K2NaVCl6 (space group Fm-3m) was studied in r²SCAN+U+rVV10, where its conduction-band effective mass equals 14.00 mₑ. Within r²SCAN, Na3ScSi2O7 (space group Pnma) is found to have a conduction-band effective mass of 0.59 mₑ. Within r²SCAN+U, huntite-type GdFe3(BO3)4 is found to have a conduction-band effective mass of 33.00 mₑ. Within r²SCAN+rVV10, C4H12FeN10S4 (space group P-1) is found to have a conduction-band effective mass of 1.90 mₑ.